First-principles data

With r2SCAN, we obtain for Hf2Ti3N5 (hafnium titanium nitride) (space group C2/m) (+0.75% strain applied along the [001] axis) a calculated band gap of 0.00 eV. Calculations on half-Heusler MnPtSn ((111) in-plane biaxial strain of +2%, no out-of-plane cell relaxation) with SevenNet-0 (machine-learned potential) yield an E_strain of 11.80 meV atom⁻¹ and a mean in-plane normal stress in the tension-positive convention of 4.557 GPa. Calculations on WMoSi4 (tungsten molybdenum silicide) (space group Cmme) with r2SCAN yield an average DOS within approximately ±0.4 eV of the Fermi level of 0.091 states/eV per atom. With revTPSS, we obtain for TaNbTiN3 (tantalum niobium titanium nitride) (space group P-6m2) (-1% strain applied along the [11-20] axis) an average DOS within approximately ±0.4 eV of the Fermi level of 0.350 states/eV per atom, an E_strain of 1.814 meV atom⁻¹ and a uniaxial stress (tension positive) of -5.213 GPa. With r2SCAN, we obtain for Cs2SrV4O12 (space group P4/mmm) a directionally averaged hole effective mass (harmonic mean) of 2.829 m_0. Calculations on FeSb2 (iron diantimonide) (space group Pnnm) with TPSS (remark: doubtful) yield an average DOS within approximately ±0.2 eV of the Fermi level of 0.318 states/eV per atom. Experimentally, W (Im-3m) has a longitudinal speed of sound of 5410 m/s (polycrystal, drawn), a transverse speed of sound of 2.88 km/s and a Debye temperature of 312 K (298 K). With GFN1-xTB (tight binding), we obtain for W (space group Im-3m) a v_L (polycrystal) of 5.096 km s⁻¹, a polycrystalline transverse sound velocity of 2.749 km s⁻¹ and an elastic Debye temperature θ_D of 354.7 K. Calculations on Hg5SSe4 (space group I-4m2) with Stillinger-Weber (force field) (remark: without LO-TO splitting) yield a highest optical phonon frequency at Γ of 336 cm-1.